Calculated properties

## PdTa2S3TeSe2, 2D form
AM05 results
remark: doubtful: it includes the strain energy of another functional's geometry
enthalpy of formation: -0.7 eV atom⁻¹

## WSSe [Cm]
DFT-PBE results
remark: doubtful: it includes the strain energy of another functional's geometry
enthalpy of formation: -0.7 eV atom⁻¹

## HfSnSiGeO8 [Cmm2]
DFT-PBEsol results
enthalpy of formation: -2.4 eV atom⁻¹

## CoNiSi4 [R-3m]
WC results
remark: doubtful: it includes the strain energy of another functional's geometry
enthalpy of formation: -0.5 eV atom⁻¹